Task: estimate the PBE+U result for Ba3Cr2TeO9 (P63mc).
Answer: average volume per atom 14.0 Å³/atom